First-principles data

Crystal	Space group	Case	Theory	Remark	Nearest-neighbour Sr–O distance, charge state +2 [Å]	off-centre displacement of the Sr atom at charge +2 [Å]	Nearest-neighbour Sr–O distance, charge state 0 [Å]	off-centre displacement of the Sr atom at charge 0 [Å]
rhombohedral BaTiO3	R3m	Sr on Ba's site	HSE06	this charge state isn't settled	2.51	0.16	2.67	0.07